First-principles data

Zn2SnSiAs3P in P1
functional: r²SCAN
calculated band-gap energy: 1.23 eV

rhombohedral NaBiSe2 in No. 160
functional: LDA
calculated band-gap energy: 0.71 eV

Au3Cu in I4/mmm
functional: r2SCAN+D4
calculated band-gap energy: 0.00 eV
measured: Au3Cu (ordered L1_2, Pm-3m): band gap = 0 eV (metallic, no gap)

hexagonal WNiP in No. 189
functional: AM05
calculated band-gap energy: 0.00 eV